DFT results

We ran GGA-PBEsol on the {100}-microfaceted close-packed step (A step) on the (111) surface of nickel disilicide (fluorite structure, unreconstructed, Si-Ni-Si trilayer-terminated terraces, stoichiometric single-layer step, vicinal (335) surface, terrace width 12.1 Å, most stable edge termination in PBEsol at mid-range chemical potentials, lowest-coordinated atom 5-fold Si, for the 9-fold coordinated Si atom (cutoff 2.80 Å)) and found that its outward displacement from the bulk site (normal to the vicinal surface) is 0.06 Å and its mean change in its bond lengths from the bulk is -0.6 %.

When the densely packed step exposing a triangular microfacet (step B) on the (111) facet of cubic iridium (No. 225) (stepped (775) face without reconstruction, monolayer steps, 14.9 Å terrace width, 11-coordinate Ir atom counting bonds up to 3.25 Å) is calculated with GGA-PBEsol, the outward displacement from the bulk site (normal to the vicinal surface) is 0.08 Å, the mean change in its bond lengths from the bulk is 0.3 % and the centre of its occupied d states (relative to the Fermi level) is -3.54 eV.

When the loosely packed step along the [112̄] direction on the (111) facet of cubic rhodium (No. 225) (mean for Rh atoms coordinated by 9 atoms within 3.20 Å, non-reconstructed (354) vicinal with single-height steps separating terraces of width 10.7 Å) is calculated with GGA-PBEsol, the outward displacement from the bulk site (normal to the vicinal surface) is -0.06 Å, the mean change in its bond lengths from the bulk is -0.8 % and the centre of its occupied d states (relative to the Fermi level) is -2.59 eV.

When the step edge parallel to [11̄1] between (110) terraces of cubic molybdenum (No. 229) (stepped (3 2 1̄) face without reconstruction, monolayer steps, 6.4 Å terrace width, 12-coordinate Mo atom counting bonds up to 3.25 Å) is calculated with GGA-PBEsol, the outward displacement from the bulk site (normal to the vicinal surface) is 0.04 Å, the mean change in its bond lengths from the bulk is -0.7 % and the centre of its occupied d states (relative to the Fermi level) is -2.54 eV.

We ran GGA-PBEsol on the step edge parallel to [11̄1] between (110) terraces of cubic nickel monoaluminide (No. 221) (mean for Al atoms coordinated by 10 atoms within 2.98 Å, non-reconstructed (5 4 1̄) vicinal with single-height steps separating terraces of width 10.5 Å) and found that its outward displacement from the bulk site (normal to the vicinal surface) is 0.08 Å and its mean change in its bond lengths from the bulk is 0.7 %.